First-principles data

## tetragonal Mn3NiIr12 (space group #123)
r²SCAN results
site moments (Ni): -0.95 μB

## Fe4ZnAl (space group Cmcm)
r²SCAN results
site moments (Zn): -0.07 μB
site moments (Al): -0.09 μB

## monoclinic NiTi2S4 (space group #12)
r²SCAN results
site moments (Ni): 0.85 μB
site moments (Ti): -0.33 μB

## tetragonal La2MgCoAl (space group #123)
r²SCAN results
site moments (Mg): 0.09 μB
site moments (Co): 0.25 μB

## cubic Pa3PuO8 (space group #221)
r²SCAN+U results
site moments (Pa): 0.52 μB
site moments (Pu): 4.43 μB

## orthorhombic TiCoNiIr (space group #47)
r²SCAN results
site moments (Ti): -0.31 μB
site moments (Co): 1.61 μB
site moments (Ni): 0.20 μB
site moments (Ir): 0.24 μB

## tetragonal Sr2CuRuO6 (space group #87)
r²SCAN+U results
site moments (Cu): -0.67 μB
site moments (Ru): 1.04 μB

## orthorhombic MnF5 (space group #62)
r²SCAN+U+rVV10 results
site moments (Mn): 1.81 μB

## orthorhombic LaFe5Ga7 (space group #44)
r²SCAN results
site moments (La): -0.09 μB

## hexagonal EuPdP (space group #194)
r²SCAN results
site moments (Eu): 6.68 μB
site moments (Pd): -0.06 μB
site moments (P): -0.07 μB

## monoclinic Tl3CmCl6 (space group #14)
r²SCAN+rVV10 results
site moments (Cm): 6.67 μB

## tetragonal WFeRh2 (space group #123)
r²SCAN results
site moments (W): -0.59 μB
site moments (Fe): 2.76 μB
site moments (Rh): 0.06 μB